DFT results

tetragonal Ag1 Al1 O4 Si1 (I-4) / r2SCAN / VRH shear modulus G 34.14 GPa / VRH Young's modulus 90.71 GPa / single-crystal elastic constant C11 135.4 GPa / single-crystal elastic constant C12 51.41 GPa / single-crystal elastic constant C13 74.26 GPa
hexagonal ordered Na0.5Rb0.5LaO2 (P-6m2) / MACE-MPA-0 (machine-learned potential) (remark: doubtful: the cell is unstable against strain in DFT) / VRH shear modulus G 15.97 GPa / VRH Young's modulus 44.12 GPa / single-crystal elastic constant C11 146.8 GPa / single-crystal elastic constant C12 64.48 GPa / single-crystal elastic constant C13 21.40 GPa / single-crystal elastic constant C33 85.58 GPa
Sr4PBiO (I4mm) / PBEsol / VRH shear modulus G 28.39 GPa / VRH Young's modulus 70.22 GPa / single-crystal elastic constant C11 88.30 GPa / single-crystal elastic constant C12 27.71 GPa / single-crystal elastic constant C13 22.88 GPa
orthorhombic Fe4Ni5Pt intermetallic (Amm2) / EAM (force field) / VRH shear modulus G 55.73 GPa / VRH Young's modulus 149.6 GPa / Poisson's ratio (Voigt–Reuss–Hill average) 0.342 / isotropic aggregate VP 4.724 km s⁻¹ / transverse sound velocity vt of the polycrystalline aggregate 2.314 km s⁻¹ / θD^el 344.2 K
trigonal As1 O6 Sb1 Sr1 (P-31c) / SevenNet-l3i5 (machine-learned potential) / VRH shear modulus G 48.38 GPa / VRH Young's modulus 124.4 GPa / Γ-point frequency of the computational cell's topmost phonon branch 693.7 cm⁻¹ / energy relative to the ordered P312 structure -0.649 meV atom⁻¹ / Poisson's ratio (Voigt–Reuss–Hill average) 0.285 / isotropic aggregate VP 5.674 km s⁻¹
rhombohedral Ag3 Nb1 S3 Se1 (R3m) / PET-OMat-S (machine-learned potential) / VRH shear modulus G 11.98 GPa / VRH Young's modulus 30.76 GPa / single-crystal elastic constant C11 39.06 GPa / single-crystal elastic constant C12 14.52 GPa / single-crystal elastic constant C13 18.22 GPa / single-crystal elastic constant C33 33.58 GPa
tetragonal La2Pt2In intermetallic (P4/mbm) / r2SCAN / VRH shear modulus G 30.97 GPa / VRH Young's modulus 83.19 GPa / single-crystal elastic constant C11 114.4 GPa / single-crystal elastic constant C12 74.54 GPa / single-crystal elastic constant C13 72.20 GPa / single-crystal elastic constant C33 128.0 GPa
tetragonal niobium gallium carbide (Nb6Ga2C) (I4/mmm) / PET-OMat-S (machine-learned potential) / VRH shear modulus G 52.25 GPa / VRH Young's modulus 142.2 GPa / single-crystal elastic constant C11 222.3 GPa / single-crystal elastic constant C12 150.5 GPa / single-crystal elastic constant C13 138.2 GPa / single-crystal elastic constant C33 233.7 GPa
rhombohedral Cl1 H1 N2 Pb4 (R-3m) / PET-OMAD-S (machine-learned potential) / VRH shear modulus G 20.04 GPa / VRH Young's modulus 52.95 GPa / single-crystal elastic constant C11 82.81 GPa / single-crystal elastic constant C12 32.48 GPa / single-crystal elastic constant C13 36.85 GPa / single-crystal elastic constant C33 66.74 GPa
tetragonal LaIrInGa4 intermetallic (P4/mmm) / SevenNet-l3i5 (machine-learned potential) / VRH shear modulus G 29.42 GPa / VRH Young's modulus 78.85 GPa / single-crystal elastic constant C11 138.6 GPa / single-crystal elastic constant C12 49.37 GPa / single-crystal elastic constant C13 61.90 GPa / single-crystal elastic constant C33 116.7 GPa
rhombohedral titanium nickel oxide (TiNiO3) (R3c) / r2SCAN (remark: not the ground state) / VRH shear modulus G 85.07 GPa / VRH Young's modulus 224.0 GPa / single-crystal elastic constant C11 334.8 GPa / single-crystal elastic constant C12 151.6 GPa / single-crystal elastic constant C13 141.4 GPa / single-crystal elastic constant C33 299.5 GPa
UIr6Ge6 (P6/mmm) / SevenNet-l3i5 (machine-learned potential) (remark: not the ground state) / VRH shear modulus G 46.64 GPa / VRH Young's modulus 129.8 GPa / single-crystal elastic constant C11 273.0 GPa / single-crystal elastic constant C12 178.6 GPa / single-crystal elastic constant C13 134.0 GPa / single-crystal elastic constant C33 362.0 GPa
tetragonal magnesium thallium aluminum telluride (MgTlAlTe4) (I-4) / LDA / VRH shear modulus G 15.54 GPa / VRH Young's modulus 40.34 GPa / single-crystal elastic constant C11 45.83 GPa / single-crystal elastic constant C12 29.74 GPa / single-crystal elastic constant C13 25.73 GPa / single-crystal elastic constant C33 46.06 GPa
tetragonal yttrium tin nitride (Y4SnN5) (I4/m) / PET-MAD-S 1.6 (machine-learned potential) / VRH shear modulus G 108.0 GPa / VRH Young's modulus 258.5 GPa / single-crystal elastic constant C11 271.9 GPa / single-crystal elastic constant C12 57.48 GPa / single-crystal elastic constant C13 76.53 GPa / single-crystal elastic constant C33 319.4 GPa
SrRu2S6 (P-31m) / r2SCAN / VRH shear modulus G 54.59 GPa / VRH Young's modulus 138.2 GPa / single-crystal elastic constant C11 184.4 GPa / single-crystal elastic constant C12 91.08 GPa / single-crystal elastic constant C13 57.75 GPa / single-crystal elastic constant C33 128.3 GPa
hexagonal ordered Hf0.5Zr0.5Sb0.5P0.5 (P-6m2) / PET-MAD-S 1.6 (machine-learned potential) / VRH shear modulus G 70.08 GPa / VRH Young's modulus 175.6 GPa / single-crystal elastic constant C11 180.7 GPa / single-crystal elastic constant C12 71.73 GPa / single-crystal elastic constant C13 93.72 GPa / single-crystal elastic constant C33 189.0 GPa
monoclinic silver mercury indium telluride (AgHgInTe3) (Cm) / MACE-MPA-0 (machine-learned potential) / VRH shear modulus G 11.32 GPa / VRH Young's modulus 30.68 GPa / Poisson's ratio (Voigt–Reuss–Hill average) 0.355 / isotropic aggregate VP 2.840 km s⁻¹ / transverse sound velocity vt of the polycrystalline aggregate 1.347 km s⁻¹ / θD^el 137.0 K
Dy2CuGa (P4/mmm) / SevenNet-l3i5 (machine-learned potential) (remark: not the ground state) / VRH shear modulus G 18.03 GPa / VRH Young's modulus 49.79 GPa / single-crystal elastic constant C11 94.56 GPa / single-crystal elastic constant C12 55.70 GPa / single-crystal elastic constant C13 58.19 GPa / single-crystal elastic constant C33 93.17 GPa
monoclinic Ag1 O3 S1 (P2_1/m) / PBEsol / VRH shear modulus G 16.84 GPa / VRH Young's modulus 45.27 GPa / Poisson's ratio (Voigt–Reuss–Hill average) 0.344 / isotropic aggregate VP 3.740 km s⁻¹ / transverse sound velocity vt of the polycrystalline aggregate 1.823 km s⁻¹
cubic plutonium palladium carbide (PuPd3C) (Pm-3m) / PET-OMat-S (machine-learned potential) / VRH shear modulus G 13.66 GPa / VRH Young's modulus 39.79 GPa / single-crystal elastic constant C11 209.8 GPa / single-crystal elastic constant C12 125.4 GPa / single-crystal elastic constant C44 4.85 GPa / Poisson's ratio (Voigt–Reuss–Hill average) 0.457
cubic N1 Na9 Te3 (Pm-3m) / PBEsol+D3(BJ) / VRH shear modulus G 16.26 GPa / VRH Young's modulus 40.62 GPa / single-crystal elastic constant C11 44.31 GPa / single-crystal elastic constant C12 18.29 GPa / single-crystal elastic constant C44 18.88 GPa
cubic VAu3 intermetallic (Pm-3m), with the lattice vectors of VPt3 / r2SCAN (remark: doubtful) / VRH shear modulus G 46.71 GPa / VRH Young's modulus 133.2 GPa / single-crystal elastic constant C11 329.1 GPa / single-crystal elastic constant C12 286.2 GPa / single-crystal elastic constant C44 78.12 GPa / Poisson's ratio (Voigt–Reuss–Hill average) 0.426
monoclinic sodium silver tantalum nitride (NaAgTa2N4) (C2), C2 atomic arrangement / PET-OMAD-S (machine-learned potential) / VRH shear modulus G 31.13 GPa / VRH Young's modulus 84.30 GPa / Γ-point frequency of the computational cell's topmost phonon branch 946.4 cm⁻¹ / energy relative to the ordered I-4 structure -0.809 meV atom⁻¹ / Poisson's ratio (Voigt–Reuss–Hill average) 0.354 / isotropic aggregate VP 4.236 km s⁻¹
hexagonal V3Co2Ga3 intermetallic (P-62m) / PET-OMat-S (machine-learned potential) / VRH shear modulus G 75.46 GPa / VRH Young's modulus 196.1 GPa / single-crystal elastic constant C11 254.8 GPa / single-crystal elastic constant C12 112.8 GPa / single-crystal elastic constant C13 122.0 GPa / single-crystal elastic constant C33 243.5 GPa